DFT results

Q: What does DFT-PBEsol give for Ag substituting for W in WP2 (Cmc21) (8.33% Ag) (remark: doubtful: the average over energy may be far from the value at the Fermi level itself, and can even change the other way)?
A: The electronic DOS in a window of about ±0.4 eV centered on the Fermi energy is 0.228 states/eV per atom.

Task: estimate the r2SCAN+rVV10+SOC result for a substitutional silver impurity at the antimony site (site 3 of 3) in delta-Sb2Te (Ag doping level: 4.17%).
Answer: electronic DOS in a window of about ±0.4 eV centered on the Fermi energy 0.251 states/eV per atom

Q: What does DFT-r2SCAN give for a substitutional tantalum impurity at the hafnium site (site 1 of 2) in Hf2InTe4 (P2/m, No. 10) (1 of 8 replaced)?
A: The electronic DOS in a window of about ±0.4 eV centered on the Fermi energy is 0.365 states/eV per atom.

Q: What does DFT-r2SCAN give for neutral interstitial zirconium in HfZr2TaSe8 (C2/m, No. 12) (supercell of 24 atoms)?
A: The electronic DOS in a window of about ±0.4 eV centered on the Fermi energy is 0.340 states/eV per atom.

Q: What does DFT-PBEsol give for the neutral titanium vacancy (site 3 of 5) in HfTi5V2N4 (Pm, No. 6) (supercell of 36 atoms)?
A: The electronic DOS in a window of about ±0.4 eV centered on the Fermi energy is 0.624 states/eV per atom.

Task: estimate the DFT-HSE06 result for a neutral C vacancy (site 5 of 7) in GeSi7C7Sn (Cm) (48-atom cell).
Answer: electronic DOS in a window of about ±0.4 eV centered on the Fermi energy 0.005 states/eV per atom

Q: What does SG4 give for a substitutional lead impurity at the tin site (next to 3 S and 3 Se) in NbSn4S8Se2 (P-3m1, No. 164) (1 of 16 replaced)?
A: The electronic DOS in a window of about ±0.4 eV centered on the Fermi energy is 0.205 states/eV per atom.

Task: estimate the DFT-PBEsol result for neutral molybdenum on the tantalum site (next to 8 W) in Ta3W3Mo2 (P-1, No. 2) (supercell of 32 atoms).
Answer: electronic DOS in a window of about ±0.4 eV centered on the Fermi energy 0.483 states/eV per atom

Q: What does DFT-HSE06 give for In3AlAs4 (R-3m, No. 166)?
A: The electronic DOS in a window of about ±0.4 eV centered on the Fermi energy is 0.402 states/eV per atom.

Task: estimate the DFT-r2SCAN result for a substitutional lithium impurity at the nickel site (next to 4 Ni and 8 Pt) in CrPt4Ni3 (C2/m, No. 12) (1 of 12 replaced).
Answer: electronic DOS in a window of about ±0.4 eV centered on the Fermi energy 0.897 states/eV per atom, spin polarisation near the Fermi level -21.08 %, total spin magnetic moment of the cell 24.23 μB and highest spin moment of any atom 2.886 μB

Q: What does r2SCAN+SOC give for a neutral Mg vacancy (next to 1 Ga, 10 Mg and 1 Zn) in Mg6ZnGa (C2/m) (32-atom cell)?
A: The electronic DOS in a window of about ±0.4 eV centered on the Fermi energy is 0.376 states/eV per atom.

Task: estimate the DFT-r2SCAN result for neutral zinc on the calcium site (12-fold site) in Ca2Ag5Zn2 (P4/mmm, No. 123) (supercell of 36 atoms).
Answer: electronic DOS in a window of about ±0.4 eV centered on the Fermi energy 0.354 states/eV per atom

Q: What does v2-sregTM give for Nb3Mo3AgAl (R3)?
A: The electronic DOS in a window of about ±0.4 eV centered on the Fermi energy is 1.079 states/eV per atom.

Q: What does v2-sregTM give for a neutral Sn vacancy in TiNbSn4 (I4/mcm) (24-atom cell)?
A: The electronic DOS in a window of about ±0.4 eV centered on the Fermi energy is 0.680 states/eV per atom.

Q: What does DFT-r2SCAN give for a substitutional silver impurity at the ruthenium site in VRuCoNi (Pmmm, No. 47) (Ag doping level: 12.5%) (remark: doubtful)?
A: The electronic DOS in a window of about ±0.4 eV centered on the Fermi energy is 0.642 states/eV per atom, the spin polarisation near the Fermi level is -41.81 %, the total spin magnetic moment of the cell is 9.898 μB and the highest spin moment of any atom is 1.668 μB.

Task: estimate the DFT-r2SCAN result for Zr2TiMo3N6 (P312, No. 149).
Answer: electronic DOS in a window of about ±0.4 eV centered on the Fermi energy 0.338 states/eV per atom